DFT results

formula  system  functional  remark  result
reaction SiI3* → SiI2* + I* on Ru/Si-terminated CsCl-type RuSi(110)  -  harmonic transition-state theory on RPBE//rev-vdW-DF2  -  log10(k_f/s⁻¹) at 200 °C 7.8; log10(k_f/s⁻¹) at 300 °C 8.6; log10(k_f/s⁻¹) at 400 °C 9.3; log10 of the reverse reaction rate per site in s⁻¹ at unit coverages and 300 °C 10.6
the reaction N2H4* + F* → NH2NH* + HF* on Rh(111)  -  harmonic transition-state theory on optB88-vdW//rev-vdW-DF2  the same calculation in rev-vdW-DF2 missed its lab check on barriers; a lower minimum lies just before the saddle  log10 of the forward reaction rate per site in s⁻¹ at unit coverages and 200 °C 12.9; log10 of the forward reaction rate per site in s⁻¹ at unit coverages and 300 °C 12.9; log10 of the forward reaction rate per site in s⁻¹ at unit coverages and 400 °C 12.9
reaction H2* → 2 H* on Ru(0001) precovered with 1.3 dmbd per nm²  1.59 nm² cell, dmbd: 2,3-dimethylbutadiene  harmonic transition-state theory on rev-vdW-DF2  this method missed its lab check on clean surfaces' barriers  log10(k_f/s⁻¹) at 200 °C 13.0; log10(k_f/s⁻¹) at 300 °C 13.1; log10(k_f/s⁻¹) at 400 °C 13.1; log10 of the reverse reaction rate per site in s⁻¹ at unit coverages and 300 °C 7.2; log10 γ (reaction probability per gas-phase collision with the surface, no blocking by the layer, 300 °C) 0.0
reaction Pt(acac)2* + H* → Pt(acac)* + Hacac* on Si-terminated PtSi(011) (axes b < a < c)  Hacac: acetylacetone (enol), acac: acetylacetonate  harmonic transition-state theory on RPBE//rev-vdW-DF2  a much lower path may exist; DFT didn't follow the whole path  log10 of the forward reaction rate per site in s⁻¹ at unit coverages and 200 °C -8.9; log10 of the forward reaction rate per site in s⁻¹ at unit coverages and 300 °C -5.3; log10 of the forward reaction rate per site in s⁻¹ at unit coverages and 400 °C -2.8; log10 of the reverse reaction rate per site in s⁻¹ at unit coverages and 300 °C -20.0
the reaction cyclo[CCH2CH2CHCCHCH2CH]* + O* → cyclo[CCCH2CH2CCHCH2CH]* + OH* on Ir(111)  -  harmonic transition-state theory on RPBE//rev-vdW-DF2  -  log10 of the forward reaction rate per site in s⁻¹ at unit coverages and 200 °C -0.1; log10 of the forward reaction rate per site in s⁻¹ at unit coverages and 300 °C 2.3; log10 of the forward reaction rate per site in s⁻¹ at unit coverages and 400 °C 3.9; log10 of the reverse reaction rate per site in s⁻¹ at unit coverages and 300 °C 1.4
dissociation of adsorbed SiF2N(CH3)2 into SiFN(CH3)2* and F* on Si-terminated C54 TiSi2(111)  -  harmonic transition-state theory on r²SCAN+rVV10//rev-vdW-DF2  the same calculation in rev-vdW-DF2 missed its lab check on barriers  log10(k_f/s⁻¹) at 200 °C 3.9; log10(k_f/s⁻¹) at 300 °C 5.7; log10(k_f/s⁻¹) at 400 °C 6.9; log10 of the reverse reaction rate per site in s⁻¹ at unit coverages and 300 °C 13.1
SiF2I2* → SiF2I* + I* on the Si-terminated tetragonal WSi2(112) surface  -  harmonic transition-state theory on optB88-vdW//rev-vdW-DF2  the same calculation in rev-vdW-DF2 missed its lab check on barriers  log10(k_f/s⁻¹) at 200 °C 10.6; log10(k_f/s⁻¹) at 300 °C 10.9; log10(k_f/s⁻¹) at 400 °C 11.2; log10 of the reverse reaction rate per site in s⁻¹ at unit coverages and 300 °C -2.3; reactive sticking coefficient at 300 °C (log10) -0.8
the reaction BH2OH* → BHOH* + H* on Mo(110)  -  harmonic transition-state theory on optB88-vdW//rev-vdW-DF2  the same calculation in rev-vdW-DF2 missed its lab check on barriers  log10(k_f/s⁻¹) at 200 °C 10.4; log10(k_f/s⁻¹) at 300 °C 11.0; log10(k_f/s⁻¹) at 400 °C 11.3; log10 of the reverse reaction rate per site in s⁻¹ at unit coverages and 300 °C 8.9; reactive sticking coefficient at 300 °C (log10) 0.0
elementary step Rh(CH2CHCH2)2* → Rh(CH2CHCH2)(CH2CHCH)* + H* at the Al/Rh-terminated (110) surface of RhAl  -  harmonic transition-state theory on RPBE//rev-vdW-DF2  -  log10(k_f/s⁻¹) at 200 °C 10.1; log10(k_f/s⁻¹) at 300 °C 10.7; log10(k_f/s⁻¹) at 400 °C 11.1; log10 of the reverse reaction rate per site in s⁻¹ at unit coverages and 300 °C 4.7
surface reaction SiHCl(a) → SiH(a) + Cl(a) on the Si termination of hexagonal MoSi2(10-11)  -  harmonic transition-state theory on r²SCAN+rVV10//rev-vdW-DF2  the same calculation in rev-vdW-DF2 missed its lab check on barriers; the saddle has no imaginary mode on a rigid slab; the surface itself rearranges  log10(k_f/s⁻¹) at 200 °C 10.7; log10(k_f/s⁻¹) at 300 °C 11.0; log10(k_f/s⁻¹) at 400 °C 11.2; log10 of the reverse reaction rate per site in s⁻¹ at unit coverages and 300 °C 5.9
reaction Ni(acac)2* + H* → Ni(acac)* + Hacac* on Si-terminated NiSi2(111)  Hacac: acetylacetone (enol), acac: acetylacetonate  harmonic transition-state theory on rev-vdW-DF2  this method missed its lab check on barriers; the path may rise further; only an estimate, as no saddle converged  log10 of the forward reaction rate per site in s⁻¹ at unit coverages and 200 °C 1.3; log10 of the forward reaction rate per site in s⁻¹ at unit coverages and 300 °C 2.9; log10 of the forward reaction rate per site in s⁻¹ at unit coverages and 400 °C 4.0; log10 of the reverse reaction rate per site in s⁻¹ at unit coverages and 300 °C -7.7
I2* dissociation into 2 I* on the Si-terminated IrSi(011) surface (lattice parameters b < a < c)  -  harmonic transition-state theory on r²SCAN+rVV10//rev-vdW-DF2  the same calculation in rev-vdW-DF2 missed its lab check on barriers; the saddle is mainly another motion than the bond's breaking  log10(k_f/s⁻¹) at 200 °C 12.0; log10(k_f/s⁻¹) at 300 °C 12.1; log10(k_f/s⁻¹) at 400 °C 12.1; log10 of the reverse reaction rate per site in s⁻¹ at unit coverages and 300 °C -4.9; reactive sticking coefficient at 300 °C (log10) 0.0